Simulation summary

| formula | symmetry | system | method | result |
|---|---|---|---|---|
| As1 Sb1 Sc2 | No. 123 | substitutional Bi on the As site, 1 in every 8 substituted | DFT-LDA | electronic density of states near the Fermi level (within about 0.4 eV) 0.192 states/eV per atom |
| Co1 Ni4 (10$\bar{1}$1) | No. 166 | slab thickness = 8.5 Å | r²SCAN | net magnetization 1.0 μ_B/atom |
| MnAu2Ga | Fm-3m | (110) surface, 4.5 Å film | DFT-LDA | net magnetization 1.1 μ_B/atom |
| Pb5 S1 Se3 Te1 (100) | No. 107 | slab thickness = 8.7 Å | r²SCAN | E$_{vac}$ − E$_{VBM}$ 4.7 eV |